a-InGaZnO4 (cooling rate 3 K/ps), O atom (bonded to 2 In and 1 Zn; 3.59 Å from the defect) at an O vacancy (charge 0; the missing O was bonded to 2 In and 1 Zn; nearest metals In at 1.8 Å, In at 1.9 Å, Zn at 2.0 Å, Ga at 3.0 Å and Zn at 3.4 Å) by r2SCAN (remark: not checked against measurements; a learned potential made the glass; with the core hole its sign may differ) -> initial-state O 1s binding-energy shift (relative to its element's mean in the defect-free film) -0.55 eV, initial-state O 1s binding-energy shift (relative to the same atom without the defect) -0.41 eV